Simulation summary

r2SCAN-D4//ωB97X-D3(BJ) predicts that the gas-phase reaction Ru(C2H5)Cp(CO)2 + Si(CH3)(OSiH3)3 → Ru(CH3)Cp(CO)2 + Si(OSiH3)3(CH2CH3) (second reactant: a molecular model of a methyl; surface modeled: a low-k organosilicate) (remark: not checked against measurements; part of the path wasn't followed, so the barrier may be higher) has a Δ‡H at 298 K (singlet PES, referenced to separated reactants) of 270.6 kJ/mol.
r2SCAN-D4//ωB97X-D3(BJ) gives the gas-phase reaction MoCp2 + B(OH)(OSiH3)2 → MoH(OB(OSiH3)2)Cp2 (second reactant: a molecular model of boron's hydroxyl; surface modeled: silica) (remark: not checked against measurements) an enthalpy of activation at 298 K (triplet pathway, from separated reactants) of 66.8 kJ/mol.
PBE0-D3(BJ)//ωB97X-D3(BJ) predicts that SiCl4 + GeH3 → SiCl3 + GeH3Cl (abstraction, gas phase) (remark: the same calculation in ωB97M-V missed its lab check on activation energies) has an activation enthalpy at 298 K relative to the separated reactants on the doublet surface of 63.5 kJ/mol.
PBE0-D3(BJ)//ωB97X-D3(BJ) gives the gas-phase ligand-exchange reaction HfH(CH3O)3 + SiH4 → HfH2(CH3O)2 + SiH3OCH3 (remark: not checked against measurements; the saddle lies below the separated products) a Δ‡H at 298 K (singlet PES, referenced to separated reactants) of 43.3 kJ/mol.
PBE0-D3(BJ)//ωB97X-D3(BJ) gives the gas-phase protolysis Co(EtCp)2 + HCOOH → Co(EtCp)(HCOO) + EtCpH (EtCpH: 1-ethylcyclopentadiene) (remark: the same calculation in ωB97M-V missed its lab check on activation energies) a ΔH‡(298 K) from separated reactants on the quartet surface of 33.0 kJ/mol.
PBE0-D3(BJ)//ωB97X-D3(BJ) gives the protonolysis reaction SiH3N(CH3)2(g) + CH3C(O)OH(g) → SiH3OC(CH3)(O)(g) + HN(CH3)2(g) (remark: the same calculation in ωB97M-V missed its lab check on activation energies; the saddle lies below the separated products) a Δ‡H at 298 K (singlet PES, referenced to separated reactants) of -32.0 kJ/mol.
r2SCAN-D4//ωB97X-D3(BJ) gives the protonolysis reaction HfCl4(g) + CH3CH2OH(g) → Hf(CH3CH2O)Cl3(g) + HCl(g) (remark: the same calculation in ωB97M-V missed its lab check on activation energies; the saddle lies below the separated products) a Δ‡H at 298 K (singlet PES, referenced to separated reactants) of -14.0 kJ/mol.
r2SCAN-D4//ωB97X-D3(BJ) gives the gas-phase reaction Hf(CH3CH(CH3)O)4 + SiH3NHSiH3 → Hf(CH3CH(CH3)O)3(N(SiH3)2) + CH3CH(CH3)OH (second reactant: a molecular model of an imide bridge; surface modeled: silicon nitride) (remark: not checked against measurements; the saddle lies below the separated products) a Δ‡H at 298 K (singlet PES, referenced to separated reactants) of -7.0 kJ/mol.
r2SCAN-D4//ωB97X-D3(BJ) gives the gas-phase ligand-exchange reaction HfH3F + SiH4 → HfH4 + SiH3F (remark: not checked against measurements; the saddle lies below the separated products) a Δ‡H at 298 K (singlet PES, referenced to separated reactants) of 100.3 kJ/mol.
PBE0-D3(BJ)//ωB97X-D3(BJ) predicts that the gas-phase abstraction Ru(acac)2(CO)2 + OH → Ru(CH3C(O)CHC(CH2)O)(acac)(CO)2 + H2O (acac: acetylacetonate) (remark: the same calculation in ωB97M-V missed its lab check on activation energies) has an activation enthalpy at 298 K relative to the separated reactants on the doublet surface of -24.3 kJ/mol.
PW6B95-D3(BJ)//ωB97X-D3(BJ) gives the gas-phase protonolysis of the In–Cp bond in CpIn by HI, giving InI + CpH (remark: the same calculation in ωB97M-V missed its lab check on activation energies) a Δ‡H at 298 K (singlet PES, referenced to separated reactants) of 30.4 kJ/mol.
ωB97M-V//ωB97X-D3(BJ) predicts that the gas-phase abstraction Pt(CH3)2(cod) + NH2 → Pt(cyclo[CH2CH2CHCHCH2CHCHCH])(CH3)2 + NH3 (cod: 1,5-cyclooctadiene) (remark: this method missed its lab check on activation energies) has an activation enthalpy at 298 K relative to the separated reactants on the doublet surface of 17.5 kJ/mol.
r2SCAN-D4//ωB97X-D3(BJ) gives the protonolysis reaction WOCl4(g) + CH3CH2OH(g) → WO(CH3CH2O)Cl3(g) + HCl(g) (remark: the same calculation in ωB97M-V missed its lab check on activation energies) a Δ‡H at 298 K (singlet PES, referenced to separated reactants) of -21.0 kJ/mol.
ωB97M-V//ωB97X-D3(BJ) (ωB97X-V for some structures) predicts that the gas-phase ligand-exchange reaction RuOF4 + Al(C2H5)3 → RuO(C2H5)F3 + Al(C2H5)2F (remark: not checked against measurements) has a Δ‡H at 298 K (singlet PES, referenced to separated reactants) of -35.6 kJ/mol.
CCSD(T)//ωB97X-D3(BJ) predicts that the gas-phase protolysis InF3 + CH3C(O)OH → In(CH3C(O)O)F2 + HF (remark: the same calculation in ωB97M-V missed its lab check on activation energies; the saddle lies below the separated products; its basis overbinds saddles with such heavy atoms, so the barrier is probably too low) has a Δ‡H at 298 K (singlet PES, referenced to separated reactants) of -106.6 kJ/mol.
CCSD(T)//ωB97X-D3(BJ) gives the protonolysis reaction RhCl(CO)2(g) + CH3CH2OH(g) → Rh(CH3CH2O)(CO)2(g) + HCl(g) (remark: the same calculation in ωB97M-V missed its lab check on activation energies; the saddle lies below the separated products; its basis overbinds saddles with such heavy atoms, so the barrier is probably too low) a Δ‡H at 298 K (singlet PES, referenced to separated reactants) of 26.4 kJ/mol.
PBE0-D3(BJ)//ωB97X-D3(BJ) gives the gas-phase silylation Mo(CH2CHCH2)4 + Si2H6 → Mo(CH2CHCH2)3(SiH3) + SiH3CH2CHCH2 (remark: not checked against measurements; part of the path wasn't followed, so the barrier may be higher) a Δ‡H at 298 K (singlet PES, referenced to separated reactants) of 178.0 kJ/mol.
PW6B95-D3(BJ)//ωB97X-D3(BJ) (ωB97X-V for some structures) gives the gas-phase reaction MoO2(acac)2 + SiH3NHSiH3 → MoO2(N(SiH3)2)(acac) + Hacac (second reactant: a molecular model of an imide bridge; surface modeled: silicon nitride; Hacac: acetylacetone (enol), acac: acetylacetonate) (remark: not checked against measurements; the saddle lies below the separated products) a Δ‡H at 298 K (singlet PES, referenced to separated reactants) of 20.7 kJ/mol.
r2SCAN-D4//ωB97X-D3(BJ) gives the addition channel of the gas-phase MoO2Br2 + HBr reaction leading to MoO(OH)Br3 (remark: not checked against measurements; part of the path wasn't followed, so the barrier may be higher) a Δ‡H at 298 K (singlet PES, referenced to separated reactants) of 39.2 kJ/mol.
PW6B95-D3(BJ)//ωB97X-D3(BJ) gives the gas-phase protolysis Hf(N(CH3)2)3Cp + CH3OH → Hf(N(CH3)2)2(CH3O)Cp + HN(CH3)2 (remark: the same calculation in ωB97M-V missed its lab check on activation energies; a lower saddle may exist) a Δ‡H at 298 K (singlet PES, referenced to separated reactants) of -21.2 kJ/mol.
ωB97M-V//ωB97X-D3(BJ) gives the gas-phase protolysis TiCp(OH)Cl2 + H2O → TiCp(OH)2Cl + HCl (remark: this method missed its lab check on activation energies; the saddle lies below the separated products) a Δ‡H at 298 K (singlet PES, referenced to separated reactants) of 26.8 kJ/mol.
PBE0-D3(BJ)//ωB97X-D3(BJ) gives the gas-phase ligand-exchange reaction SiCl2(CH3)2 + Al(CH3)3 → SiCl(CH3)3 + Al(CH3)2Cl (remark: not checked against measurements) a Δ‡H at 298 K (singlet PES, referenced to separated reactants) of 76.9 kJ/mol.
CCSD(T)//ωB97X-D3(BJ) predicts that the protonolysis reaction SnH2(CH3)2(g) + H2(g) → SnH3(CH3)(g) + CH4(g) (remark: the same calculation in ωB97M-V missed its lab check on activation energies; its basis overbinds saddles with such heavy atoms, so the barrier is probably too low) has a Δ‡H at 298 K (singlet PES, referenced to separated reactants) of 285.7 kJ/mol.
r2SCAN-D4//ωB97X-D3(BJ) predicts that the gas-phase protolysis Al(CH3CH(CH3)O)(CH3)2 + CH3OH → Al(CH3CH(CH3)O)(CH3O)(CH3) + CH4 (remark: the same calculation in ωB97M-V missed its lab check on activation energies) has a Δ‡H at 298 K (singlet PES, referenced to separated reactants) of -33.8 kJ/mol.
PBE0-D3(BJ)//ωB97X-D3(BJ) gives the protonolysis reaction SiCl(CH3)3(g) + HBr(g) → SiBr(CH3)3(g) + HCl(g) (remark: the same calculation in ωB97M-V missed its lab check on activation energies) a Δ‡H at 298 K (singlet PES, referenced to separated reactants) of 129.7 kJ/mol.
ωB97M-V//ωB97X-D3(BJ) gives the gas-phase abstraction Mo((CH3)3CN)2(N(CH3)2)2 + H → Mo((CH3)3CN)2(CH3NCH2)(N(CH3)2) + H2 (remark: this method missed its lab check on activation energies) an activation enthalpy at 298 K relative to the separated reactants on the doublet surface of 10.3 kJ/mol.
PW6B95-D3(BJ)//ωB97X-D3(BJ) predicts that the gas-phase ligand exchange Rh(C2H4)2(acac) + Si2H6 → RhH(C2H4)2 + CH3C(O)CHC(CH3)OSiH2SiH3 (acac: acetylacetonate) (remark: not checked against measurements; the saddle lies below the separated products) has a Δ‡H at 298 K (singlet PES, referenced to separated reactants) of 76.9 kJ/mol.
PBE0-D3(BJ)//ωB97X-D3(BJ) predicts that the gas-phase oxidative addition Ir(Me-amd)(CO)2 + SiH2Cl2 → IrH(Me-amd)(SiHCl2)(CO)2 (Me-amd: N,N'-dimethylacetamidinate) (remark: the same calculation in ωB97M-V missed its lab check on activation energies) has a Δ‡H at 298 K (singlet PES, referenced to separated reactants) of 16.6 kJ/mol.
PBE0-D3(BJ)//ωB97X-D3(BJ) gives gas-phase H2S oxidative addition at the rhodium center of [Rh(acac)(CO)] affording [RhH(acac)(SH)(CO)] (acac: acetylacetonate) (remark: the same calculation in ωB97M-V missed its lab check on activation energies) a Δ‡H at 298 K (singlet PES, referenced to separated reactants) of -112.2 kJ/mol.
PBE0-D3(BJ)//ωB97X-D3(BJ) gives the protonolysis reaction Rh(CH3O)2Cl(g) + CH3OH(g) → Rh(CH3O)3(g) + HCl(g) (remark: the same calculation in ωB97M-V missed its lab check on activation energies; the saddle lies below the separated products) a Δ‡H at 298 K (singlet PES, referenced to separated reactants) of 47.7 kJ/mol.
ωB97M-V//ωB97X-D3(BJ) gives the gas-phase ligand-exchange reaction WO2Cl2 + SiH2I2 → WO2ClI + SiH2ClI (remark: not checked against measurements) a Δ‡H at 298 K (singlet PES, referenced to separated reactants) of 93.9 kJ/mol.
ωB97M-V//ωB97X-D3(BJ) gives the gas-phase protolysis MoO2(acac)2 + HI → MoO2(acac)I + Hacac (Hacac: acetylacetone (enol), acac: acetylacetonate) (remark: this method missed its lab check on activation energies) a Δ‡H at 298 K (singlet PES, referenced to separated reactants) of 52.1 kJ/mol.